Calculated properties

HSE06 on r²SCAN geometries gives Bi-doped β-Ga₂O₃ (C2/m, 8.33% of Ga sites substituted, 3.2×10²¹ cm⁻³) (periodic supercell, dopant charge state q = 0, site next to 6 O, undoped r2SCAN cell parameters, SOC not included) (remark: not checked against measurements) a mean energy of the Bi p level in the conduction band (above the valence band edge) of 7.38 eV, a bottom of the Bi p level in the conduction band (above the valence band edge) of 6.71 eV, a top of the Bi p level in the conduction band (above the valence band edge) of 8.01 eV, a filling of the Bi p level in the conduction band of 0.0 % and a share on Bi of the Bi p level in the conduction band of 32 %.